When La2CuGa3 (space group P-6m2) is calculated with r²SCAN, the Im ε_inter at ħω = 0.5 eV is 56, the Im ε_inter at ħω = 0.75 eV is 52, the Im ε_inter at ħω = 1 eV is 28, the Im ε_inter at ħω = 1.25 eV is 16, the Im ε_inter at ħω = 1.5 eV is 24 and the Im ε_inter at ħω = 2 eV is 13.

When Hf4C2O (space group C2/m) is calculated with r²SCAN, the Im ε_inter at ħω = 3 eV is 11 and the Im ε_inter at ħω = 5 eV is 9.4.

When BaCu9Ge4 (space group I4/mcm) is calculated with r²SCAN, the Im ε_inter at ħω = 3 eV is 12 and the Im ε_inter at ħω = 5 eV is 7.3.

We ran r²SCAN on Y2Ir3Si (space group P63/mmc) and found that its Im ε_inter at ħω = 0.5 eV is 71, its Im ε_inter at ħω = 0.75 eV is 38, its Im ε_inter at ħω = 1 eV is 33, its Im ε_inter at ħω = 1.25 eV is 43, its Im ε_inter at ħω = 1.5 eV is 24 and its Im ε_inter at ħω = 2 eV is 16.

When ZrPd5Pt2 (space group Pbam) is calculated with r²SCAN, the Im ε_inter at ħω = 0.5 eV is 74, the Im ε_inter at ħω = 0.75 eV is 63, the Im ε_inter at ħω = 1 eV is 58, the Im ε_inter at ħω = 1.25 eV is 49, the Im ε_inter at ħω = 1.5 eV is 46 and the Im ε_inter at ħω = 2 eV is 27.

We ran r²SCAN on ScAu5 (space group P-62m) and found that its Im ε_inter at ħω = 3 eV is 16 and its Im ε_inter at ħω = 5 eV is 7.1.

When Ba2Pd3SnSb4 (space group P-4m2) is calculated with r2SCAN+rVV10, the Im ε_inter at ħω = 0.5 eV is 91, the Im ε_inter at ħω = 0.75 eV is 55, the Im ε_inter at ħω = 1 eV is 20, the Im ε_inter at ħω = 1.25 eV is 14, the Im ε_inter at ħω = 1.5 eV is 13 and the Im ε_inter at ħω = 2 eV is 14.

When ScTi2ZnC (space group P4/mmm) is calculated with r²SCAN, the Im ε_inter at ħω = 0.5 eV is 3.4, the Im ε_inter at ħω = 0.75 eV is 15, the Im ε_inter at ħω = 1 eV is 20, the Im ε_inter at ħω = 1.25 eV is 21, the Im ε_inter at ħω = 1.5 eV is 26 and the Im ε_inter at ħω = 2 eV is 17.

We ran r2SCAN+rVV10 on Cu2SnTe3 (space group Imm2) and found that its Im ε_inter at ħω = 0.5 eV is 8.1, its Im ε_inter at ħω = 0.75 eV is 10, its Im ε_inter at ħω = 1 eV is 12, its Im ε_inter at ħω = 1.25 eV is 14, its Im ε_inter at ħω = 1.5 eV is 10 and its Im ε_inter at ħω = 2 eV is 7.0.

We ran r²SCAN on Ta5Ga2Ge (space group I4/mcm) and found that its Im ε_inter at ħω = 3 eV is 15 and its Im ε_inter at ħω = 5 eV is 13.

When Ba2Pt4AgBi3 (space group P-4m2) is calculated with r2SCAN+rVV10, the Im ε_inter at ħω = 0.5 eV is 39, the Im ε_inter at ħω = 0.75 eV is 29, the Im ε_inter at ħω = 1 eV is 15, the Im ε_inter at ħω = 1.25 eV is 13, the Im ε_inter at ħω = 1.5 eV is 13 and the Im ε_inter at ħω = 2 eV is 18.

We ran r²SCAN on Ni5Cu2Sb (space group I4/mmm) and found that its Im ε_inter at ħω = 3 eV is 9.8 and its Im ε_inter at ħω = 5 eV is 7.4.

We ran r²SCAN on ZrTi3As2 (space group I4mm) and found that its Im ε_inter at ħω = 3 eV is 11 and its Im ε_inter at ħω = 5 eV is 10.

We ran r²SCAN on MgPd3Ag (space group C2/c) and found that its Im ε_inter at ħω = 3 eV is 9.9 and its Im ε_inter at ħω = 5 eV is 4.7.

When La12Ir6Sn (space group Im-3) is calculated with r²SCAN, the Im ε_inter at ħω = 3 eV is 12 and the Im ε_inter at ħω = 5 eV is 7.6.

When La6CoIr2Au (space group R3) is calculated with r²SCAN, the Im ε_inter at ħω = 0.5 eV is 61, the Im ε_inter at ħω = 0.75 eV is 46, the Im ε_inter at ħω = 1 eV is 37, the Im ε_inter at ħω = 1.25 eV is 27, the Im ε_inter at ħω = 1.5 eV is 22 and the Im ε_inter at ħω = 2 eV is 16.

We ran r²SCAN on LaCoRuP2 (space group I-4m2) and found that its Im ε_inter at ħω = 0.5 eV is 47, its Im ε_inter at ħω = 0.75 eV is 28, its Im ε_inter at ħω = 1 eV is 23, its Im ε_inter at ħω = 1.25 eV is 23, its Im ε_inter at ħω = 1.5 eV is 19 and its Im ε_inter at ħω = 2 eV is 15.

When CaY2Ni4Ga2 (space group C2/m) is calculated with r²SCAN, the Im ε_inter at ħω = 0.5 eV is 89, the Im ε_inter at ħω = 0.75 eV is 50, the Im ε_inter at ħω = 1 eV is 33, the Im ε_inter at ħω = 1.25 eV is 25, the Im ε_inter at ħω = 1.5 eV is 18 and the Im ε_inter at ħω = 2 eV is 14.

We ran r²SCAN on Mg4Rh3Pd (space group I4/mmm) and found that its Im ε_inter at ħω = 0.5 eV is 38, its Im ε_inter at ħω = 0.75 eV is 25, its Im ε_inter at ħω = 1 eV is 17, its Im ε_inter at ħω = 1.25 eV is 15, its Im ε_inter at ħω = 1.5 eV is 17 and its Im ε_inter at ħω = 2 eV is 15.

We ran r2SCAN+rVV10 on CoAuTe4 (space group C2/m) and found that its Im ε_inter at ħω = 0.5 eV is 38, its Im ε_inter at ħω = 0.75 eV is 44, its Im ε_inter at ħω = 1 eV is 48, its Im ε_inter at ħω = 1.25 eV is 50, its Im ε_inter at ħω = 1.5 eV is 34 and its Im ε_inter at ħω = 2 eV is 25.

When La4AgGaO (space group Cmcm) is calculated with r²SCAN, the Im ε_inter at ħω = 3 eV is 8.1 and the Im ε_inter at ħω = 5 eV is 4.2.

We ran r²SCAN on CuAg5Au2 (space group Pbam) and found that its Im ε_inter at ħω = 3 eV is 3.9 and its Im ε_inter at ħω = 5 eV is 4.3.

When Zr6Pd5Au (space group C2/m) is calculated with r²SCAN, the Im ε_inter at ħω = 0.5 eV is 91, the Im ε_inter at ħω = 0.75 eV is 62, the Im ε_inter at ħω = 1 eV is 45, the Im ε_inter at ħω = 1.25 eV is 29, the Im ε_inter at ħω = 1.5 eV is 20 and the Im ε_inter at ħω = 2 eV is 12.

We ran r²SCAN on Sr2Pt3Sn4Ge (space group P-4m2) and found that its Im ε_inter at ħω = 3 eV is 9.5 and its Im ε_inter at ħω = 5 eV is 6.8.